First-principles data

| compound | symmetry | theory | remark | ΔHf [eV atom⁻¹] |
|---|---|---|---|---|
| K4AgAuSb2 | C2/m | vdW-DF-C09 | - | -0.45 |
| Ti2Sn2S5Se3 | Pm | r2SCAN+rVV10 | doubtful: it includes the strain energy of another functional's geometry | -0.93 |
| Hf2TiGeO8 | P1 | MACE-MPA-0+D3(BJ) (machine-learned potential) | - | -3.15 |
| Cu2Ga2SeS3 | I4/mmm | SevenNet-0 (machine-learned potential) | - | -0.20 |
| K4HgAsP | R3m | GGA-PBEsol | - | -0.40 |
| Cd3Zn2S3Se2 | R3m | AM05 | doubtful: it includes the strain energy of another functional's geometry | -0.57 |
| spinel CdIn2O4 | - | SevenNet-l3i5 (machine-learned potential) | - | -1.46 |
| ZnCd3SSeTe2 | Pmm2 | MACE-MPA-0 (machine-learned potential) | - | -0.55 |